First-principles data

| formula | case | theory | remark | NQCC C_Q for ¹⁷O [MHz] |
|---|---|---|---|---|
| a-InGaZnO4 at a low density of 5.53 g/cm³ | O atom (bonded to 3 Ga and 1 Zn at 1.92 to 2.14 Å), quenched, defect-free, sample ID 7 | HSE06 on r2SCAN geometries | such values missed their lab check; a learned potential made the glass | 4.45 |